Computed values

Q: What does r2SCAN+SOC give for Sn$_{4}$CuPd in P4/mmm (+1.5% uniaxial strain along [001], other dimensions held)?
A: The computed E$_{gap}$ is 0.00 eV.

Task: estimate the r2SCAN-L result for GaSc in Pnma.
Answer: computed E$_{gap}$ 0.00 eV

Q: What does HSEsol give for Al$_{6}$Cu$_{3}$Co in P3m1?
A: The computed E$_{gap}$ is 0.00 eV.

Q: What does r²SCAN give for MnCu5Al in P4/mmm (remark: not the ground state)?
A: The computed E$_{gap}$ is 0.00 eV.

Task: estimate the GGA-PBEsol result for FeWB$_{2}$ in Pnma.
Answer: computed E$_{gap}$ 0.00 eV

Task: estimate the GW (G₀W₀@r2SCAN) result for Tl₄CdHgSi₂Se₈ in No. 111 (lattice fixed to that of Tl₄CdHgSi₂Te₈).
Answer: computed E$_{gap}$ 1.86 eV

Task: estimate the GGA-PBEsol result for Pt$_{9}$MnSc$_{2}$ in I4/mmm (remark: not the ground state).
Answer: computed E$_{gap}$ 0.00 eV

Q: What does SOGGA11 give for CSe$_{2}$ (carbon diselenide) in Pa-3?
A: The computed E$_{gap}$ is 0.00 eV.